Relaxed structures from a DFT study of RuCl2(CO)3 adsorbed on Ru(0001) precovered with 15.7 Zn per nm²

They can include metastable forms and reference structures, such as a clean host or a free molecule. Learned potentials proposed many of the starting structures, and made any amorphous part.

A slab (C3Cl2O3Ru65Zn16), relaxed in rev-vdW-DF2 with the first 32 atoms held:
89
Lattice="10.8425 0 0 -5.4212 9.3898 0 0 0 27.5" pbc="T T F"
Ru 0 1.565 6
Ru 2.711 1.565 6
Ru 5.421 1.565 6
Ru 8.132 1.565 6
Ru -1.355 3.912 6
Ru 1.355 3.912 6
Ru 4.066 3.912 6
Ru 6.777 3.912 6
Ru -2.711 6.26 6
Ru 0 6.26 6
Ru 2.711 6.26 6
Ru 5.421 6.26 6
Ru -4.066 8.607 6
Ru -1.355 8.607 6
Ru 1.355 8.607 6
Ru 4.066 8.607 6
Ru 1.355 0.783 8.138
Ru 4.066 0.783 8.138
Ru 6.777 0.783 8.138
Ru 9.487 0.783 8.138
Ru 0 3.13 8.138
Ru 2.711 3.13 8.138
Ru 5.421 3.13 8.138
Ru 8.132 3.13 8.138
Ru -1.355 5.477 8.138
Ru 1.355 5.477 8.138
Ru 4.066 5.477 8.138
Ru 6.777 5.477 8.138
Ru -2.711 7.825 8.138
Ru 0 7.825 8.138
Ru 2.711 7.825 8.138
Ru 5.421 7.825 8.138
Ru -1.35 3.907 10.249
Ru -2.706 6.257 10.246
Ru 0.005 1.563 10.253
Ru 2.722 1.563 10.267
Ru 5.431 1.561 10.262
Ru 8.138 1.56 10.268
Ru 1.361 3.907 10.26
Ru 4.075 3.907 10.263
Ru 6.784 3.907 10.261
Ru 0.006 6.257 10.256
Ru 2.719 6.256 10.258
Ru 5.425 6.257 10.263
Ru -4.06 8.602 10.253
Ru -1.349 8.602 10.26
Ru 1.362 8.605 10.26
Ru 4.075 8.605 10.258
Ru 1.374 0.786 12.335
Ru 4.066 0.778 12.348
Ru 0.005 3.136 12.342
Ru 2.713 3.123 12.35
Ru 5.426 3.127 12.343
Ru -1.357 5.471 12.323
Ru -2.702 7.816 12.342
Ru 2.703 7.811 12.343
Ru 6.787 0.767 12.382
Ru 9.492 0.79 12.378
Ru 8.141 3.134 12.358
Ru 1.362 5.478 12.358
Ru 4.066 5.48 12.373
Ru 6.788 5.477 12.352
Ru 0.01 7.822 12.361
Ru 5.436 7.815 12.375
Zn 0.071 1.605 14.502
Zn 5.399 1.57 14.533
Zn 8.102 1.63 14.548
Zn -1.341 3.943 14.53
Zn 1.357 3.902 14.539
Zn 4.063 3.889 14.541
Zn 6.776 3.915 14.54
Zn -0.052 6.226 14.514
Zn 5.459 6.187 14.54
Zn -2.681 6.251 14.531
Zn -1.359 8.61 14.535
Zn 4.032 8.595 14.458
Zn -3.991 8.65 14.508
Zn 2.737 1.581 14.565
Zn 2.667 6.246 14.566
Zn 1.327 8.562 14.581
Cl 8.768 1.004 16.844
Cl 5.254 7.391 16.757
Ru 2.779 7.938 17.058
C 2.399 6.107 17.306
C 0.964 8.388 17.29
O 2.154 5.055 17.718
O -0.092 8.623 17.7
C 3.207 8.173 18.936
O 3.373 8.277 20.065

A slab (C3Cl2O3Ru65Zn16), relaxed in rev-vdW-DF2 with the first 32 atoms held:
89
Lattice="10.8425 0 0 -5.4212 9.3898 0 0 0 27.5" pbc="T T F"
Ru 0 1.565 6
Ru 2.711 1.565 6
Ru 5.421 1.565 6
Ru 8.132 1.565 6
Ru -1.355 3.912 6
Ru 1.355 3.912 6
Ru 4.066 3.912 6
Ru 6.777 3.912 6
Ru -2.711 6.26 6
Ru 0 6.26 6
Ru 2.711 6.26 6
Ru 5.421 6.26 6
Ru -4.066 8.607 6
Ru -1.355 8.607 6
Ru 1.355 8.607 6
Ru 4.066 8.607 6
Ru 1.355 0.783 8.138
Ru 4.066 0.783 8.138
Ru 6.777 0.783 8.138
Ru 9.487 0.783 8.138
Ru 0 3.13 8.138
Ru 2.711 3.13 8.138
Ru 5.421 3.13 8.138
Ru 8.132 3.13 8.138
Ru -1.355 5.477 8.138
Ru 1.355 5.477 8.138
Ru 4.066 5.477 8.138
Ru 6.777 5.477 8.138
Ru -2.711 7.825 8.138
Ru 0 7.825 8.138
Ru 2.711 7.825 8.138
Ru 5.421 7.825 8.138
Ru 1.363 8.604 10.236
Ru 0.009 1.562 10.269
Ru 2.716 1.561 10.27
Ru 5.426 1.56 10.254
Ru 8.14 1.56 10.252
Ru -1.343 3.906 10.261
Ru 1.361 3.907 10.271
Ru 4.07 3.908 10.261
Ru 6.782 3.908 10.264
Ru -2.702 6.255 10.266
Ru 0.008 6.253 10.255
Ru 2.715 6.255 10.254
Ru 5.427 6.253 10.264
Ru -4.059 8.608 10.26
Ru -1.351 8.606 10.254
Ru 4.072 8.606 10.252
Ru 6.782 0.767 12.327
Ru 5.438 3.126 12.341
Ru 8.124 3.122 12.342
Ru -1.354 5.483 12.345
Ru 4.077 5.485 12.341
Ru -2.698 7.814 12.344
Ru 0.015 7.83 12.326
Ru 2.705 7.83 12.329
Ru 5.415 7.812 12.342
Ru 1.351 0.784 12.393
Ru 4.08 0.774 12.369
Ru 9.499 0.783 12.365
Ru 0.007 3.114 12.393
Ru 2.713 3.126 12.394
Ru 1.361 5.484 12.369
Ru 6.782 5.473 12.353
Zn 8.106 1.549 14.51
Zn 2.749 1.553 14.542
Zn 5.486 1.563 14.515
Zn -1.415 3.928 14.493
Zn 1.369 3.946 14.543
Zn 4.133 3.95 14.507
Zn -0.02 6.304 14.514
Zn 2.744 6.314 14.514
Zn -4.079 8.543 14.492
Zn -1.326 8.564 14.515
Zn 1.355 8.604 14.549
Zn 4.041 8.588 14.51
Zn 6.777 3.917 14.559
Zn -2.714 6.255 14.563
Zn 5.429 6.253 14.558
Zn -0.053 1.528 14.658
Cl 2.834 1.236 16.913
Cl 1.111 4.177 16.911
Ru 0.453 1.816 17.354
C -0.004 0.012 17.566
C 9.497 2.3 17.562
O 8.408 2.588 17.816
O 5.137 8.311 17.821
C 0.895 2.075 19.238
O 1.038 2.161 20.372

A slab (C3Cl2O3Ru65Zn16), relaxed in rev-vdW-DF2 with the first 32 atoms held:
89
Lattice="10.8425 0 0 -5.4212 9.3898 0 0 0 27.5" pbc="T T F"
Ru 0 1.565 6
Ru 2.711 1.565 6
Ru 5.421 1.565 6
Ru 8.132 1.565 6
Ru -1.355 3.912 6
Ru 1.355 3.912 6
Ru 4.066 3.912 6
Ru 6.777 3.912 6
Ru -2.711 6.26 6
Ru 0 6.26 6
Ru 2.711 6.26 6
Ru 5.421 6.26 6
Ru -4.066 8.607 6
Ru -1.355 8.607 6
Ru 1.355 8.607 6
Ru 4.066 8.607 6
Ru 1.355 0.783 8.138
Ru 4.066 0.783 8.138
Ru 6.777 0.783 8.138
Ru 9.487 0.783 8.138
Ru 0 3.13 8.138
Ru 2.711 3.13 8.138
Ru 5.421 3.13 8.138
Ru 8.132 3.13 8.138
Ru -1.355 5.477 8.138
Ru 1.355 5.477 8.138
Ru 4.066 5.477 8.138
Ru 6.777 5.477 8.138
Ru -2.711 7.825 8.138
Ru 0 7.825 8.138
Ru 2.711 7.825 8.138
Ru 5.421 7.825 8.138
Ru 2.717 1.561 10.243
Ru 5.428 1.561 10.244
Ru 4.073 3.909 10.243
Ru 0.006 1.564 10.261
Ru 8.139 1.563 10.26
Ru -1.349 3.911 10.267
Ru 1.359 3.91 10.262
Ru 6.785 3.911 10.262
Ru -2.699 6.253 10.267
Ru 0.004 6.255 10.268
Ru 2.715 6.255 10.261
Ru 5.432 6.254 10.257
Ru -4.056 8.601 10.256
Ru -1.35 8.602 10.261
Ru 1.361 8.602 10.26
Ru 4.072 8.604 10.275
Ru 1.372 0.782 12.329
Ru 4.071 0.802 12.335
Ru 6.771 0.785 12.327
Ru 2.732 3.118 12.33
Ru 5.406 3.116 12.335
Ru 4.075 5.463 12.328
Ru 5.423 7.824 12.346
Ru 9.493 0.774 12.353
Ru 0.006 3.12 12.37
Ru 8.137 3.124 12.374
Ru -1.36 5.48 12.405
Ru 1.367 5.476 12.371
Ru 6.792 5.489 12.372
Ru -2.713 7.808 12.37
Ru 0.007 7.823 12.373
Ru 2.72 7.825 12.353
Zn 0.038 1.511 14.52
Zn 8.107 1.519 14.513
Zn 2.715 1.572 14.547
Zn -1.348 3.872 14.545
Zn 1.42 3.873 14.502
Zn 4.062 3.904 14.548
Zn 6.715 3.896 14.487
Zn 0.038 6.274 14.543
Zn 2.78 6.253 14.516
Zn 5.395 6.268 14.514
Zn -4.089 8.629 14.514
Zn -1.371 8.668 14.486
Zn 1.381 8.652 14.514
Zn 5.417 1.567 14.551
Zn 4.07 8.605 14.568
Zn -2.748 6.291 14.657
Cl -1.562 3.648 16.922
Cl 0.205 6.549 16.917
Ru -2.191 6.02 17.35
C 6.844 5.572 17.545
C -2.613 7.833 17.552
O 5.746 5.308 17.786
O -2.873 8.931 17.799
C -1.773 5.768 19.239
O -1.652 5.691 20.376

A slab (C3Cl2O3Ru65Zn16), relaxed in rev-vdW-DF2 with the first 32 atoms held:
89
Lattice="10.8425 0 0 -5.4212 9.3898 0 0 0 27.5" pbc="T T F"
Ru 0 1.565 6
Ru 2.711 1.565 6
Ru 5.421 1.565 6
Ru 8.132 1.565 6
Ru -1.355 3.912 6
Ru 1.355 3.912 6
Ru 4.066 3.912 6
Ru 6.777 3.912 6
Ru -2.711 6.26 6
Ru 0 6.26 6
Ru 2.711 6.26 6
Ru 5.421 6.26 6
Ru -4.066 8.607 6
Ru -1.355 8.607 6
Ru 1.355 8.607 6
Ru 4.066 8.607 6
Ru 1.355 0.783 8.138
Ru 4.066 0.783 8.138
Ru 6.777 0.783 8.138
Ru 9.487 0.783 8.138
Ru 0 3.13 8.138
Ru 2.711 3.13 8.138
Ru 5.421 3.13 8.138
Ru 8.132 3.13 8.138
Ru -1.355 5.477 8.138
Ru 1.355 5.477 8.138
Ru 4.066 5.477 8.138
Ru 6.777 5.477 8.138
Ru -2.711 7.825 8.138
Ru 0 7.825 8.138
Ru 2.711 7.825 8.138
Ru 5.421 7.825 8.138
Ru -1.348 3.908 10.242
Ru 6.784 3.909 10.244
Ru -2.705 6.257 10.242
Ru 0.003 1.559 10.257
Ru 2.72 1.561 10.274
Ru 5.431 1.559 10.261
Ru 8.139 1.559 10.261
Ru 1.362 3.911 10.262
Ru 4.073 3.91 10.26
Ru 0.009 6.257 10.262
Ru 2.717 6.259 10.268
Ru 5.425 6.258 10.261
Ru -4.061 8.602 10.255
Ru -1.345 8.602 10.262
Ru 1.365 8.602 10.267
Ru 4.068 8.601 10.267
Ru 1.366 0.782 12.345
Ru -0.005 3.13 12.33
Ru 5.438 3.134 12.327
Ru 8.138 3.149 12.333
Ru -1.369 5.464 12.329
Ru 6.799 5.465 12.334
Ru -2.708 7.81 12.329
Ru 4.068 0.781 12.354
Ru 6.78 0.78 12.375
Ru 9.499 0.766 12.37
Ru 2.717 3.121 12.352
Ru 1.36 5.466 12.372
Ru 4.071 5.471 12.375
Ru 0.001 7.825 12.37
Ru 2.728 7.829 12.405
Ru 5.42 7.834 12.371
Zn 0.027 1.584 14.512
Zn 5.399 1.611 14.514
Zn 8.153 1.627 14.487
Zn -1.356 3.92 14.545
Zn 1.324 3.856 14.519
Zn 4.097 3.868 14.517
Zn -0.063 6.222 14.501
Zn 2.71 6.22 14.546
Zn 5.485 6.242 14.49
Zn -2.704 6.251 14.547
Zn -4.033 8.614 14.513
Zn -1.417 8.601 14.518
Zn 1.324 8.62 14.544
Zn 2.713 1.563 14.569
Zn 6.786 3.916 14.553
Zn 4.115 8.631 14.658
Cl 2.867 5.973 16.922
Cl 1.19 8.932 16.916
Ru 3.568 8.326 17.349
C 9.474 0.733 17.548
C 5.357 7.814 17.548
O 9.776 1.821 17.791
O 6.444 7.51 17.793
C 3.139 8.087 19.237
O 3.011 8.015 20.374

A slab (C3Cl2O3Ru65Zn16), relaxed in rev-vdW-DF2 with the first 32 atoms held:
89
Lattice="10.8425 0 0 -5.4212 9.3898 0 0 0 27.5" pbc="T T F"
Ru 0 1.565 6
Ru 2.711 1.565 6
Ru 5.421 1.565 6
Ru 8.132 1.565 6
Ru -1.355 3.912 6
Ru 1.355 3.912 6
Ru 4.066 3.912 6
Ru 6.777 3.912 6
Ru -2.711 6.26 6
Ru 0 6.26 6
Ru 2.711 6.26 6
Ru 5.421 6.26 6
Ru -4.066 8.607 6
Ru -1.355 8.607 6
Ru 1.355 8.607 6
Ru 4.066 8.607 6
Ru 1.355 0.783 8.138
Ru 4.066 0.783 8.138
Ru 6.777 0.783 8.138
Ru 9.487 0.783 8.138
Ru 0 3.13 8.138
Ru 2.711 3.13 8.138
Ru 5.421 3.13 8.138
Ru 8.132 3.13 8.138
Ru -1.355 5.477 8.138
Ru 1.355 5.477 8.138
Ru 4.066 5.477 8.138
Ru 6.777 5.477 8.138
Ru -2.711 7.825 8.138
Ru 0 7.825 8.138
Ru 2.711 7.825 8.138
Ru 5.421 7.825 8.138
Ru 0.007 1.56 10.242
Ru 8.139 1.562 10.244
Ru -1.349 3.909 10.242
Ru 2.717 1.564 10.262
Ru 5.428 1.562 10.26
Ru 1.364 3.91 10.263
Ru 4.072 3.912 10.268
Ru 6.78 3.91 10.26
Ru -2.706 6.255 10.255
Ru 0.01 6.254 10.262
Ru 2.721 6.255 10.267
Ru 5.423 6.253 10.267
Ru -4.063 8.601 10.257
Ru -1.346 8.603 10.274
Ru 1.365 8.601 10.261
Ru 4.073 8.601 10.261
Ru 1.351 0.782 12.33
Ru 6.794 0.787 12.327
Ru 9.493 0.802 12.333
Ru -0.013 3.117 12.329
Ru 8.154 3.118 12.334
Ru -1.353 5.462 12.329
Ru -2.7 7.825 12.345
Ru 4.073 0.774 12.352
Ru 2.715 3.119 12.372
Ru 5.426 3.124 12.375
Ru 1.356 5.478 12.37
Ru 4.084 5.481 12.405
Ru 6.776 5.486 12.37
Ru 0.002 7.824 12.354
Ru 2.715 7.823 12.375
Ru 5.433 7.808 12.37
Zn 2.68 1.509 14.519
Zn 5.452 1.52 14.517
Zn 0 1.573 14.545
Zn -1.348 3.904 14.547
Zn 1.293 3.875 14.501
Zn 4.065 3.873 14.546
Zn 6.841 3.895 14.489
Zn -2.676 6.267 14.513
Zn -0.06 6.253 14.519
Zn 2.679 6.273 14.545
Zn -4.039 8.627 14.512
Zn 1.333 8.654 14.514
Zn 4.087 8.67 14.488
Zn 8.141 1.569 14.553
Zn -1.353 8.605 14.569
Zn 5.473 6.283 14.657
Cl 4.227 3.627 16.922
Cl 2.558 6.589 16.917
Ru 4.935 5.977 17.35
C 6.724 5.46 17.547
C 5.426 7.773 17.548
O 7.81 5.152 17.791
O -5.111 8.86 17.79
C 4.511 5.739 19.239
O 4.388 5.669 20.377
